{"formula": "ordered Mg0.5Zn0.5O", "sg": "I-42d, tetragonal", "case": "substitutional Li on the Zn site (LiZn), 25% Li-doped, under +0.75% (001) epitaxial strain", "xc": "PBEsol", "net spin moment of the cell [μB]": 0.953, "largest spin moment on one atom [μB]": 0.134}
{"formula": "zircon-type hafnium(IV) silicate", "case": "substitutional Re on the Hf site (ReHf), site fraction 1/8", "xc": "r2SCAN", "net spin moment of the cell [μB]": 0.999, "largest spin moment on one atom [μB]": 0.845}